First-principles data

| formula | space group | case | theory | remark | result |
|---|---|---|---|---|---|
| TaO₂F | #131 | (100) plane strained biaxially by -2.4% | PBEsol | - | total energy per atom referenced to zero strain 35.09 meV/atom; average in-plane stress (tensile positive) -16.05 GPa |
| VCrB7C | Pm | +2.25% biaxial strain in the (001) plane | PBEsol | - | lattice parameter a 4.830 Å; length of lattice vector b 2.884 Å; cell parameter along the c axis 5.434 Å; density ρ 4.182 g/cc; mean nearest-neighbor separation 1.792 Å; min. C–1NN distance 1.684 Å |
| MnCoPd₃Ni₃ | #99 | +1% axial strain in the [001] direction | PBE | - | cell volume per atom 13 A^3/atom |
| SiNb₂N₃ | #164 | - | PET-OMat-S (machine-learned potential) | - | cell volume per atom 10 A^3/atom |
| MgCuPI | #123 | - | RPBE+D3 | - | density of states within about 0.2 eV of the Fermi energy 0.622 states/eV per atom; mean Fermi speed 4.153 10⁵ m/s |
| IrPdGeSi | #6 | (100) plane strained biaxially by -1.2% | LDA | - | distance from palladium to the furthest atom in its first coordination sphere 2.940 Å; strain along the (100) plane normal 0.996 % |
| InAl2As3 | C222 | - | PBEsol | - | reciprocal of the direction-averaged inverse hole effective mass 0.174 m_0 |
| Ru3Ag | Cmmm | - | MACE-MPA-0 (machine-learned potential) | without LO-TO splitting | ω_max(Γ) 199 cm^-1 |